Computed values

We ran PBEsol on SrW2O6 (C2/m) (-1.5% biaxial strain in the (001) plane, other dimensions held) and found that its lowest Γ-point phonon frequency excluding acoustic modes (imaginary reported as negative) is 108.0 cm-1.
When BaPt2Cu2 (I4/mmm) is calculated with PBEsol, the lowest Γ-point phonon frequency excluding acoustic modes (imaginary reported as negative) is 46.58 cm-1.
We ran PET-MAD-S 1.6 (machine-learned potential) on MgInF6 (Fm-3m) and found that its lowest Γ-point phonon frequency excluding acoustic modes (imaginary reported as negative) is -40.76 cm-1.
When RuSi2 (P4/mmm) is calculated with r²SCAN, the lowest Γ-point phonon frequency excluding acoustic modes (imaginary reported as negative) is 208.3 cm-1.
We ran HSE06 on Al4GaN5 (Immm) and found that its lowest Γ-point phonon frequency excluding acoustic modes (imaginary reported as negative) is 175.6 cm-1.
We ran r²SCAN on CdPbF6 (R-3) and found that its lowest Γ-point phonon frequency excluding acoustic modes (imaginary reported as negative) is 91.69 cm-1.
We ran PET-OMat-S (machine-learned potential) on Cu3Zn2Al (Cmmm) and found that its lowest Γ-point phonon frequency excluding acoustic modes (imaginary reported as negative) is 23.98 cm-1.
When Na2HgTe2 (I4/mmm) is calculated with LDA, the lowest Γ-point phonon frequency excluding acoustic modes (imaginary reported as negative) is -30.16 cm-1.